Simulation summary

When the aqueous cleavage of the Si-N bond of Si(SiH3)(NH2)2-NHSiH3 (a cluster model of silicon-rich nitride) by HF with H3O⁺ (3 further explicit waters, etchant at 1 mol/L, its parts already together, associative path) is calculated with PBE0-D3(BJ)/SMD//B3LYP-D4 (remark: this method missed its lab check), the activation free energy from the separated reactants to the first transition state (Si–O bond formation) at 25 °C is -14.4 kJ/mol, the G_rel of the 1st intermediate (adduct, T = 25 °C, referenced to separated reactants) is -36.4 kJ/mol, the ΔG(separated reactants → adduct Int2) at 25 °C is -78.9 kJ/mol and the free energy of TS3 with respect to the isolated reactants at 25 °C for Si–F bond formation with 2 hydrogen transfers is -37.3 kJ/mol.